Simulation summary

Calculations on the (0001) surface of Mn3Fe2Co2 (R-3m) (13.9 Å film) with MEAM (force field) yield a surface energy of 1.79 J/m².
Calculations on the PdMoTi<sub>2</sub> (110) surface (Fm-3m) (4.4 Å thin film) with PET-MAD-S 1.6 (machine-learned potential) yield a surface energy of 2.35 J/m².
Calculations on the (100) surface of Fe7Ni3 (C2/m) (12.6 Å film) with r2SCAN meta-GGA (remark: doubtful: it includes the strain energy of another functional's geometry) yield a surface energy of 2.39 J/m².
Calculations on the ordered Cd<sub>0.5</sub>Zn<sub>0.5</sub>Te (110) surface (Pmc2<sub>1</sub>) (11.5 Å thin film) with HSE06 hybrid DFT yield a surface energy of 0.21 J/m².
Calculations on the ZnHf<sub>5</sub> (110) surface (P4/mmm) (8.9 Å thin film) with DFT-LDA (remark: doubtful: it includes the strain energy of another functional's geometry) yield a surface energy of 2.09 J/m².
Calculations on the AlCu<sub>11</sub> (10-10) surface (P-62m) (3.8 Å thin film) with SevenNet-0 (machine-learned potential) yield a surface energy of 1.56 J/m².
Calculations on the MoHfSb<sub>4</sub> (010) surface (Cm) (5.4 Å thin film) with DFT (PBEsol) yield a surface energy of 1.35 J/m².
With r2SCAN meta-GGA, we obtain for the tellurium(IV) oxide (010) surface (Fdd2) (13.2 Å thin film) a surface energy of 0.49 J/m².